Relaxed structures from a DFT study of cyclo[C(CH2CH2)CHCHCHCH] adsorbed on Al/Ru-terminated RuAl(110)

They can include metastable forms and reference structures, such as a clean host or a free molecule. Learned potentials proposed many of the starting structures, and made any amorphous part.

A slab (Al32C7H8Ru32), relaxed in rev-vdW-DF2 with the first 32 atoms held:
79
Lattice="10.3674 0 0 -3.4558 9.7744 0 0 0 22.5" pbc="T T F"
Ru 0.864 1.222 6
Al 3.456 1.222 6
Ru 6.048 1.222 6
Al 8.639 1.222 6
Al 0 3.665 6
Ru 2.592 3.665 6
Al 5.184 3.665 6
Ru 7.776 3.665 6
Ru -0.864 6.109 6
Al 1.728 6.109 6
Ru 4.32 6.109 6
Al 6.912 6.109 6
Al -1.728 8.553 6
Ru 0.864 8.553 6
Al 3.456 8.553 6
Ru 6.048 8.553 6
Al 0 0 8.116
Ru 2.592 0 8.116
Al 5.184 0 8.116
Ru 7.776 0 8.116
Ru -0.864 2.444 8.116
Al 1.728 2.444 8.116
Ru 4.32 2.444 8.116
Al 6.912 2.444 8.116
Al -1.728 4.887 8.116
Ru 0.864 4.887 8.116
Al 3.456 4.887 8.116
Ru 6.048 4.887 8.116
Ru -2.592 7.331 8.116
Al 0 7.331 8.116
Ru 2.592 7.331 8.116
Al 5.184 7.331 8.116
Ru 0.865 1.226 10.202
Al 3.446 1.232 10.246
Ru 6.056 1.215 10.224
Al -0.007 3.663 10.21
Ru 2.593 3.673 10.2
Al 5.192 3.662 10.186
Ru 7.786 3.662 10.195
Ru -0.861 6.111 10.213
Al 1.739 6.12 10.181
Ru 4.325 6.103 10.204
Al 6.92 6.106 10.21
Ru 0.856 8.547 10.201
Al -1.732 8.569 10.24
Ru 6.031 8.554 10.241
Al 8.63 1.201 10.258
Al 3.449 8.53 10.271
Al 1.741 9.735 12.208
Al 0.022 0.01 12.319
Al 6.939 2.44 12.305
Ru -0.851 2.46 12.318
Al 1.682 2.516 12.279
Ru 6.041 4.842 12.285
Al -1.722 4.877 12.339
Al 3.466 4.863 12.314
Ru 0.867 4.955 12.265
Al 5.175 7.292 12.279
Ru 7.773 7.304 12.305
Al -0.035 7.408 12.349
Ru 2.612 0.089 12.411
Ru 4.31 2.425 12.395
Ru 2.565 7.274 12.462
Ru 4.27 9.743 12.521
C 3.93 1.212 14.155
H 3.227 0.282 14.252
C 3.625 7.466 14.411
C 2.386 8.207 14.425
C 4.733 8.478 14.418
C 2.744 9.666 14.436
C 7.626 0.009 14.647
H 3.363 1.973 14.717
H 5.744 8.216 14.741
H 3.745 6.519 14.938
C 5.217 0.909 14.961
H 1.512 7.873 14.989
H 8.124 0.849 15.133
H 5.74 1.868 15.106
H 4.923 0.55 15.972

A slab (Al32C7H8Ru32), relaxed in rev-vdW-DF2 with the first 32 atoms held:
79
Lattice="10.3674 0 0 -3.4558 9.7744 0 0 0 22.5" pbc="T T F"
Ru 0.864 1.222 6
Al 3.456 1.222 6
Ru 6.048 1.222 6
Al 8.639 1.222 6
Al 0 3.665 6
Ru 2.592 3.665 6
Al 5.184 3.665 6
Ru 7.776 3.665 6
Ru -0.864 6.109 6
Al 1.728 6.109 6
Ru 4.32 6.109 6
Al 6.912 6.109 6
Al -1.728 8.553 6
Ru 0.864 8.553 6
Al 3.456 8.553 6
Ru 6.048 8.553 6
Al 0 0 8.116
Ru 2.592 0 8.116
Al 5.184 0 8.116
Ru 7.776 0 8.116
Ru -0.864 2.444 8.116
Al 1.728 2.444 8.116
Ru 4.32 2.444 8.116
Al 6.912 2.444 8.116
Al -1.728 4.887 8.116
Ru 0.864 4.887 8.116
Al 3.456 4.887 8.116
Ru 6.048 4.887 8.116
Ru -2.592 7.331 8.116
Al 0 7.331 8.116
Ru 2.592 7.331 8.116
Al 5.184 7.331 8.116
Ru 0.834 1.24 10.234
Al 3.441 1.215 10.197
Ru 6.039 1.212 10.206
Ru 7.798 3.649 10.225
Ru 2.594 3.677 10.204
Al 5.189 3.673 10.211
Ru -0.855 6.12 10.202
Al 1.723 6.101 10.185
Ru 4.311 6.111 10.209
Al 6.91 6.094 10.199
Ru 0.876 8.546 10.212
Ru 6.058 8.541 10.213
Al -1.715 8.567 10.212
Al 3.474 8.564 10.207
Al 8.62 1.194 10.266
Al 0.003 3.68 10.304
Ru 2.618 0.016 12.305
Ru 4.294 2.42 12.281
Al 6.861 2.446 12.258
Al 1.708 2.485 12.289
Al -1.673 4.899 12.281
Al 3.496 4.872 12.334
Ru 6.054 4.919 12.301
Al -0.015 7.341 12.335
Ru 2.566 7.298 12.268
Al 5.159 7.339 12.334
Ru 7.781 7.304 12.284
Al -3.445 9.744 12.286
Al 1.754 9.751 12.337
Ru 9.443 2.42 12.478
Ru 0.931 4.921 12.509
Ru 4.336 9.768 12.482
C 8.944 0.224 14.419
C 7.692 0.939 14.45
C -0.332 1.265 14.385
C 8.046 2.392 14.387
C -0.905 2.579 14.593
C 1.047 4.223 14.556
H 0.689 1.024 14.699
H 7.328 3.17 14.674
H 1.83 3.474 14.773
H 6.84 0.603 15.045
H 1.405 5.168 15.003
H 5.639 9.065 14.964
C -0.262 3.791 15.215
H -0.992 4.618 15.172
H -0.092 3.579 16.293

A slab (Al32C7H8Ru32), relaxed in rev-vdW-DF2 with the first 32 atoms held:
79
Lattice="10.3674 0 0 -3.4558 9.7744 0 0 0 22.5" pbc="T T F"
Ru 0.864 1.222 6
Al 3.456 1.222 6
Ru 6.048 1.222 6
Al 8.639 1.222 6
Al 0 3.665 6
Ru 2.592 3.665 6
Al 5.184 3.665 6
Ru 7.776 3.665 6
Ru -0.864 6.109 6
Al 1.728 6.109 6
Ru 4.32 6.109 6
Al 6.912 6.109 6
Al -1.728 8.553 6
Ru 0.864 8.553 6
Al 3.456 8.553 6
Ru 6.048 8.553 6
Al 0 0 8.116
Ru 2.592 0 8.116
Al 5.184 0 8.116
Ru 7.776 0 8.116
Ru -0.864 2.444 8.116
Al 1.728 2.444 8.116
Ru 4.32 2.444 8.116
Al 6.912 2.444 8.116
Al -1.728 4.887 8.116
Ru 0.864 4.887 8.116
Al 3.456 4.887 8.116
Ru 6.048 4.887 8.116
Ru -2.592 7.331 8.116
Al 0 7.331 8.116
Ru 2.592 7.331 8.116
Al 5.184 7.331 8.116
Ru 0.856 1.231 10.194
Al 3.442 1.204 10.216
Ru 6.063 1.213 10.237
Al 8.632 1.209 10.237
Al 0.01 3.679 10.23
Ru 2.605 3.658 10.198
Al 5.192 3.675 10.214
Ru 7.787 3.659 10.187
Ru -0.877 6.116 10.194
Al 1.724 6.1 10.238
Ru 4.308 6.109 10.188
Al 6.915 6.104 10.222
Ru 0.869 8.547 10.185
Al -1.715 8.556 10.242
Al 3.466 8.559 10.241
Ru 6.04 8.561 10.24
Al 0.016 0.022 12.241
Al 5.108 0.015 12.248
Al 5.231 7.267 12.242
Al 1.703 2.442 12.326
Ru 4.286 2.459 12.286
Al 6.88 2.466 12.265
Ru 9.464 2.458 12.297
Al -1.722 4.909 12.329
Ru 0.868 4.873 12.318
Al 3.455 4.914 12.333
Ru 6.059 4.867 12.31
Al 0.044 7.308 12.284
Ru 2.61 7.373 12.319
Ru -2.562 7.339 12.372
Ru -0.882 9.759 12.387
Ru 4.371 9.717 12.88
C -2.358 8.976 14.059
H -2.402 7.882 14.358
H -1.305 9.262 14.363
C 4.83 8.466 14.688
C 3.431 8.792 14.693
C 6.777 0.448 14.798
C 8.104 0.991 14.835
H 5.244 7.459 14.764
H 2.608 8.072 14.764
C 5.595 9.681 14.77
H 5.852 1.014 14.896
C 0.162 0.004 15.006
H 0.451 1.067 14.968
H 8.36 2.038 14.996
H -3.108 9.433 16.043

A slab (Al32C7H8Ru32), relaxed in rev-vdW-DF2 with the first 32 atoms held:
79
Lattice="10.3674 0 0 -3.4558 9.7744 0 0 0 22.5" pbc="T T F"
Ru 0.864 1.222 6
Al 3.456 1.222 6
Ru 6.048 1.222 6
Al 8.639 1.222 6
Al 0 3.665 6
Ru 2.592 3.665 6
Al 5.184 3.665 6
Ru 7.776 3.665 6
Ru -0.864 6.109 6
Al 1.728 6.109 6
Ru 4.32 6.109 6
Al 6.912 6.109 6
Al -1.728 8.553 6
Ru 0.864 8.553 6
Al 3.456 8.553 6
Ru 6.048 8.553 6
Al 0 0 8.116
Ru 2.592 0 8.116
Al 5.184 0 8.116
Ru 7.776 0 8.116
Ru -0.864 2.444 8.116
Al 1.728 2.444 8.116
Ru 4.32 2.444 8.116
Al 6.912 2.444 8.116
Al -1.728 4.887 8.116
Ru 0.864 4.887 8.116
Al 3.456 4.887 8.116
Ru 6.048 4.887 8.116
Ru -2.592 7.331 8.116
Al 0 7.331 8.116
Ru 2.592 7.331 8.116
Al 5.184 7.331 8.116
Ru 0.876 1.213 10.215
Ru 6.049 1.23 10.205
Al 8.64 1.223 10.209
Al 3.462 1.25 10.233
Al -0.012 3.65 10.205
Ru 2.568 3.674 10.203
Al 5.158 3.665 10.206
Ru 7.766 3.67 10.203
Ru -0.857 6.087 10.191
Ru 4.319 6.12 10.232
Al 6.921 6.118 10.209
Al -1.734 8.533 10.205
Ru 0.869 8.557 10.238
Ru 6.037 8.566 10.207
Al 1.747 6.134 10.25
Al 3.454 8.555 10.269
Al 5.192 0.036 12.262
Ru -0.85 2.434 12.294
Al 1.752 2.438 12.327
Al 6.939 2.421 12.312
Ru 0.832 4.841 12.297
Al 3.431 4.868 12.3
Ru 6.055 4.854 12.276
Al 8.627 4.87 12.337
Ru -2.569 7.315 12.316
Al 0.004 7.282 12.283
Al 5.224 7.306 12.271
Ru -0.904 9.759 12.271
Al 6.891 9.759 12.338
Ru 4.361 2.435 12.435
Ru 4.305 9.762 12.438
Ru 2.619 7.339 12.519
C 1.932 8.602 14.326
C 2.968 9.713 14.336
C 4.764 1.894 14.52
C 3.973 7.577 14.476
C 4.246 9.041 14.465
C 2.565 7.344 14.642
H 0.895 8.807 14.615
H 4.73 6.852 14.791
H 3.897 1.299 14.851
H 6.907 1.938 14.944
C 6.053 1.24 15.024
H 4.66 2.892 14.979
H 2.091 6.487 15.116
H 5.053 9.457 15.074
H 5.938 1.013 16.107

A slab (Al32C7H8Ru32), relaxed in rev-vdW-DF2 with the first 32 atoms held:
79
Lattice="10.3674 0 0 -3.4558 9.7744 0 0 0 22.5" pbc="T T F"
Ru 0.864 1.222 6
Al 3.456 1.222 6
Ru 6.048 1.222 6
Al 8.639 1.222 6
Al 0 3.665 6
Ru 2.592 3.665 6
Al 5.184 3.665 6
Ru 7.776 3.665 6
Ru -0.864 6.109 6
Al 1.728 6.109 6
Ru 4.32 6.109 6
Al 6.912 6.109 6
Al -1.728 8.553 6
Ru 0.864 8.553 6
Al 3.456 8.553 6
Ru 6.048 8.553 6
Al 0 0 8.116
Ru 2.592 0 8.116
Al 5.184 0 8.116
Ru 7.776 0 8.116
Ru -0.864 2.444 8.116
Al 1.728 2.444 8.116
Ru 4.32 2.444 8.116
Al 6.912 2.444 8.116
Al -1.728 4.887 8.116
Ru 0.864 4.887 8.116
Al 3.456 4.887 8.116
Ru 6.048 4.887 8.116
Ru -2.592 7.331 8.116
Al 0 7.331 8.116
Ru 2.592 7.331 8.116
Al 5.184 7.331 8.116
Ru 0.852 1.238 10.197
Al 3.448 1.224 10.203
Ru 6.057 1.208 10.236
Al 0.021 3.687 10.233
Ru 2.598 3.664 10.196
Al 5.204 3.668 10.208
Ru 7.803 3.659 10.194
Ru -0.862 6.103 10.198
Al 1.721 6.108 10.242
Ru 4.295 6.12 10.207
Al 6.913 6.098 10.206
Ru 6.031 8.55 10.224
Al -1.738 8.559 10.21
Ru 0.872 8.55 10.205
Al 8.629 1.193 10.259
Al 3.451 8.551 10.271
Al -0.002 0.017 12.304
Ru 2.561 0.048 12.294
Ru 4.313 2.448 12.284
Al 6.95 2.445 12.289
Ru -0.837 2.476 12.297
Al 1.722 2.495 12.338
Al -1.674 4.894 12.344
Al 3.527 4.866 12.263
Ru 6.093 4.872 12.306
Al 5.177 7.287 12.259
Ru 7.769 7.315 12.293
Al -0.074 7.381 12.267
Al 1.686 9.765 12.273
Ru 0.94 4.955 12.408
Ru 4.331 9.724 12.533
Ru 2.491 7.341 12.639
C 1.647 6.088 14.313
C 6.525 0.293 14.417
H 1.401 4.965 14.356
C 2.329 8.768 14.445
C 4.644 8.397 14.53
C 3.326 7.721 14.569
C 7.921 0.042 14.665
H 6.034 1.232 14.685
H 0.791 6.595 14.78
H 5.574 7.885 14.799
H 1.357 8.704 14.94
H 3.707 5.63 14.967
H 8.64 0.754 15.067
C 2.919 6.383 15.143
H 2.723 6.416 16.236
